Simulation summary

Calculations on the reaction [C4H9O3P]H* + Ru(EtCp)2 → [C4H9O3P]Ru(EtCp)* + EtCpH (Ru(EtCp)2 = bis(ethylcyclopentadienyl)ruthenium) at a full inhibitor layer of butylphosphonic acid (bound by BuPO3H2 + OH* → PC4H10O3* + H2O; 3.4 per nm²) on non-crystalline SiO₂ with 4.1 surface OH groups per square nanometer (lateral cell area: 1.45 nm²) with r²SCAN+rVV10 (remark: not checked against measurements; from a constrained structure, not a true saddle; one patch of a glass that a learned potential made; the slab has a lower form) yield a ΔETS (vs. separated reactants) of 2.08 eV and an ETS − EIS, with the adsorbed state as initial state (IS) of 2.96 eV.